DFT results

Task: estimate the DFT (LDA) result for monoclinic Re3SnS6Se2 (No. 6) (remark: doubtful: it includes the strain energy of another functional's geometry).
Answer: ΔEf -0.35 eV/atom

Q: What does DFT-PBEsol give for hexagonal Rb6AuCuO2 (No. 187)?
A: The ΔEf is -0.50 eV/atom.

Task: estimate the r2SCAN+D3(BJ) result for orthorhombic InAu3O2 (No. 51) (remark: doubtful: it includes the strain energy of another functional's geometry).
Answer: ΔEf -0.12 eV/atom

Task: estimate the DFT-PBEsol result for PdNiSi (F-43m).
Answer: ΔEf -0.19 eV/atom

Q: What does MACE-MPA-0 (machine-learned potential) give for Lu4Y2O9 (R3)?
A: The ΔEf is -3.73 eV/atom.

Task: estimate the PET-MAD-S 1.6 (machine-learned potential) result for tetragonal Zn2SnPCl3 (No. 123).
Answer: ΔEf -0.68 eV/atom

Q: What does DFT-PBEsol give for HfGeO4 (R-3m)?
A: The ΔEf is -2.29 eV/atom.

Q: What does vdW-DF-cx give for trigonal Sc2Ge2Se5 (No. 164) (remark: doubtful: it includes the strain energy of another functional's geometry)?
A: The ΔEf is -1.10 eV/atom.

Task: estimate the PET-MAD-S 1.6 (machine-learned potential) result for monoclinic TiNb2TaC4 (No. 10).
Answer: ΔEf -0.82 eV/atom

Task: estimate the DFT-PBE result for tetragonal Re6CdGeC2 (No. 123).
Answer: ΔEf 0.55 eV/atom

Q: What does DFT-PBEsol give for cubic NdMnO3 (No. 221) (remark: not the ground state)?
A: The ΔEf is -2.62 eV/atom.

Task: estimate the PET-OMAD-S (machine-learned potential) result for Al3Ga3N4P2 (Amm2) (remark: doubtful: it includes the strain energy of another functional's geometry).
Answer: ΔEf -0.34 eV/atom

Task: estimate the PET-OMAD-S (machine-learned potential) result for RhCu2 (P-3m1).
Answer: ΔEf 0.04 eV/atom

Task: estimate the PET-OMAD-S (machine-learned potential) result for monoclinic ScGa5N6 (No. 8).
Answer: ΔEf -0.77 eV/atom

Q: What does DFT-PBE give for TaMoCo6 (P4/mmm)?
A: The ΔEf is -0.13 eV/atom.

Q: What does optB86b-vdW give for monoclinic Ti2NbMoC4 (No. 10)?
A: The ΔEf is -0.67 eV/atom.